Computed values

Pu<sub>2</sub>SeF<sub>4</sub> (space group R-3m, no. 166); r²SCAN; mean electron effective mass: 4.80 electron masses
TcFrF<sub>6</sub> (space group R-3m, no. 166); r²SCAN; energy above hull: 0.0 meV/atom; density: 4.62 g/cm³; formation energy with spin-orbit coupling: -2.599 eV/atom
Pd<sub>6</sub>RuV<sub>2</sub> (space group C2/m, no. 12), 99Ru Mössbauer effect; r²SCAN; isomer shift against Ru metal (Ru): -0.11 mm/s; quadrupole coupling (Ru): -0.35 mm/s; field gradient Vzz (Ru): -4.53 ×10²¹ V/m²; field gradient's asymmetry (Ru): 0.01
Ca5Ga2Ge5 (space group C2/m); r²SCAN; unscreened plasma energy of free electrons: 2.69 eV; least unscreened plasma energy over polarisations: 1.29 eV; lowest plasmon: 13.57 eV; sunlight absorbed by an opaque piece: 48 %; daylight through a 10 nm film: 23 %; width of hyperbolic range: 0.41 eV
In<sub>2</sub>YSr (space group P4/mmm, no. 123); r²SCAN; states at the Fermi level: 0.55 per eV per atom
SnCoHf (space group P-62m, no. 189); r²SCAN; largest spin moment within a sphere: 1.24 μB; mean spin splitting in the top 1 eV of filled states: 0.008 eV; mean spin splitting in the bottom 1 eV of empty states: 0.013 eV; largest spin polarisation of a current: 0.0 %; best other order less best altermagnet: 26 meV per magnetic atom
GaCuTeSe (space group R3m, no. 160); r2SCAN+rVV10; volume: 25 Å³ per atom
CeRbSeS (space group R3m, no. 160); r2SCAN+rVV10; nearest neighbours (Ce–S): 2.89 Å; nearest neighbours (Ce–Se): 2.99 Å; nearest neighbours (Rb–S): 3.38 Å
Ti3CrRu4 (space group P4/mmm); r²SCAN; plasma frequency: 3.08 eV; rms Fermi velocity: 4.01 ×10⁵ m/s; resistivity times mean free path: 24.3 ×10⁻¹⁶ Ω m²; lowest plasma frequency: 2.50 eV; highest plasma frequency: 3.34 eV; resistivity times mean free path along best axis: 20.0 ×10⁻¹⁶ Ω m²
C<sub>10</sub>H<sub>20</sub>I<sub>2</sub>Si<sub>2</sub> (space group P-1, no. 2); HSE06; calculated band gap: 3.4 eV
BaCoZn2Ga (space group P4/mmm); r²SCAN; interband ε2 (3 eV): 15; interband ε2 (5 eV): 7.0
CrNaGe<sub>2</sub>Cl<sub>8</sub> (space group P-1, no. 2); r2SCAN+U+rVV10; energy above hull: 52 meV/atom; density: 2.87 g/cm³
GaLiBr<sub>3</sub> (space group P2<sub>1</sub>/m, no. 11); r2SCAN+rVV10; mean Bader charge (Li): 0.91 e; mean Bader charge (Ga): 0.99 e; mean Bader charge (Br): -0.63 e
CaRh2Al8 (space group Pbam); r²SCAN; states at the Fermi level: 0.14 per eV per atom
La3Rh2Pt7 (space group R-3m); r²SCAN; mean Bader basin volume (La): 19.8 Å³; mean Bader basin volume (Rh): 16.3 Å³; mean Bader basin volume (Pt): 19.5 Å³
Fe<sub>2</sub>K<sub>2</sub>Cl<sub>7</sub> (space group C2/m, no. 12); r2SCAN+U+rVV10 (remark: elastically unstable); elastic constant (C11): 25.2 GPa; elastic constant (C12): 3.6 GPa; elastic constant (C13): 10.7 GPa; elastic constant (C22): 8.7 GPa; elastic constant (C23): 6.8 GPa; elastic constant (C33): 17.1 GPa
Co<sub>2</sub>VO<sub>7</sub>P (space group Cm, no. 8); r2SCAN+U; elastic constant (C44): 67.6 GPa; elastic constant (C55): 44.4 GPa; elastic constant (C66): 33.7 GPa; elastic constant (C15): 19.9 GPa; elastic constant (C25): 14.1 GPa; elastic constant (C35): 8.5 GPa
C<sub>15</sub>H<sub>14</sub>N<sub>2</sub>O<sub>3</sub> (space group C2/c, no. 15); r2SCAN+rVV10; volume: 9 Å³ per atom
Zn<sub>2</sub>Cu<sub>6</sub>Ge (space group P-1, no. 2); r²SCAN (remark: metallic, and in good metals electrons carry most of the heat); bulk over shear modulus: 4.12; longitudinal sound speed: 4.59 km/s; transverse sound speed: 1.97 km/s; mean sound speed: 2.22 km/s; Debye temperature: 286 K; minimum lattice thermal conductivity: 0.89 W/(m K)
Rh<sub>4</sub>SiAs<sub>3</sub> (space group Pm, no. 6); r²SCAN; colour CIELAB (L*): 77; colour CIELAB (a*): -1; colour CIELAB (b*): 2; colour CIELAB (C*): 2
Ga<sub>2</sub>ZnCu<sub>5</sub> (space group P4/mmm, no. 123); r²SCAN; mean Bader basin volume (Cu): 12.2 Å³; mean Bader basin volume (Zn): 11.9 Å³; mean Bader basin volume (Ga): 13.3 Å³
Fe2Pd2Au (space group C2/m); r²SCAN; elastic constant (C11): 229 GPa; elastic constant (C12): 159 GPa; elastic constant (C13): 113 GPa; elastic constant (C22): 241 GPa; elastic constant (C23): 116 GPa; elastic constant (C33): 280 GPa
NiCuNa<sub>2</sub>F<sub>7</sub> (space group Imma, no. 74); HSE06; calculated least direct gap: 1.97 eV
Zr2Ti3Ni4 (space group P21/c); r²SCAN; nearest neighbours (Ni–Ni): 2.35 Å; nearest neighbours (Ti–Ni): 2.42 Å; nearest neighbours (Zr–Ni): 2.66 Å